PdGeS2Se in C2/m, Cl substituting for S (2-fold site), 1 in 12 by r2SCAN+rVV10 -> a 14.27 angstrom, cell length b 3.526 angstrom, cell length c 9.379 angstrom, average distance from the dopant site to its 2 nearest neighbors 2.404 angstrom, lattice volume change on a per-atom basis 0.406 %
AuBa2O2F in R-3m by HSE06 -> a 4.233 angstrom, cell length c 26.37 angstrom, mass per unit volume 6.362 g cm⁻³, ⟨dNN⟩ 2.343 angstrom, average nearest-neighbor distance around Au (CN = 2) 1.999 angstrom
Al2RuTi in F-43m by r2SCAN -> a 6.117 angstrom
Au6HfMg5 in P-1 by r2SCAN -> a 4.669 angstrom, cell length b 6.601 angstrom, cell length c 8.081 angstrom
Al7Ag in R-3m by r2SCAN -> a 2.848 angstrom, cell length c 54.97 angstrom, mass per unit volume 3.829 g cm⁻³, ⟨dNN⟩ 2.818 angstrom, shortest interatomic distance 2.817 angstrom
AgNi4Zr in F-43m, Au on the Ag site (Au_Ag), substitution level 1/4 by r2SCAN -> a 6.777 angstrom, average distance from the dopant site to its 16 nearest neighbors 2.841 angstrom, lattice volume change on a per-atom basis -0.013 %
ilmenite-type magnesium metasilicate, Au on the Si site (Au_Si), substitution level 1/8 by HSE06 -> a 4.805 angstrom, cell length c 13.62 angstrom, average distance from the dopant site to its 6 nearest neighbors 2.034 angstrom, lattice volume change on a per-atom basis 3.807 %
Mg2La3In4 in C2/m by r2SCAN -> a 11.78 angstrom, cell length b 4.979 angstrom, cell length c 9.541 angstrom
tetragonal potassium niobate, Hf on the Nb site (Hf_Nb), substitution level 1/6 by PBEsol -> a 4.007 angstrom, cell length c 4.038 angstrom, average distance from the dopant site to its 6 nearest neighbors 2.075 angstrom, lattice volume change on a per-atom basis 1.162 %
Fe5Si3 in P63/mcm, Li substituting for Fe (8-fold site), 3.33% Li by PBEsol -> a 6.612 angstrom, cell length c 4.609 angstrom, average distance from the dopant site to its 8 nearest neighbors 2.334 angstrom, lattice volume change on a per-atom basis -0.256 %
RhYTe in F-43m by HSE06 -> a 6.472 angstrom, mass per unit volume 7.827 g cm⁻³, ⟨dNN⟩ 2.802 angstrom, average nearest-neighbor distance around Y (CN = 4) 2.802 angstrom
Nb2Ta2HfC5 in C2/m by r2SCAN -> a 10.07 angstrom, cell length b 4.500 angstrom, cell length c 7.119 angstrom